{"compound": "Si (silicon)", "space_group": "#227", "system": "substitutional Mn on the Si site at a perfect 60° dislocation, Burgers vector 1/2⟨110⟩, line along ⟨110⟩, glide plane (111), core structure: glide set, with a 5/7 ring and its core atoms paired along the line, one defect per 15.4 Å of line", "method": "r2SCAN", "Mn nearest-neighbour distance at the dislocation core (q = 0) [angstrom]": 2.37, "Löwdin charge on Mn at the dislocation core in charge state 0 [e]": 0.83, "Hirshfeld μ(Mn), core site, charge state 0 [μB]": 3.39, "distance of the lowest-energy site from the dislocation core centre, charge state 0 [angstrom]": 2.5, "excess Voronoi volume of its most stable site in the clean dislocation core, for charge state 0 [%]": -0.3}